Task: estimate the SOGGA11 result for ZrTa7Co2Ni2 (space group Cmm2) (remark: doubtful: it includes the strain energy of another functional's geometry).
Answer: mixing enthalpy with respect to Cmme Ta4CoNi and Cmme Zr4CoNi 7.035 meV per atom